{"compound": "rhombohedral BiFeO3", "space_group": "R3c", "system": "-1.5% biaxial strain parallel to (0001)", "method": "PBEsol", "strain normal to the (0001) plane [%]": 1.400}
{"compound": "Si2GeSn", "space_group": "P3m1", "system": "+1.5% biaxial strain in the (0001) plane", "method": "PBE", "strain normal to the (0001) plane [%]": -0.433}